First-principles data

crystal	space group	theory	hole effective mass m$_{h}$* harmonically averaged over directions [mₑ]
WMoSe4	P-6m2	DFT (LDA)	0.868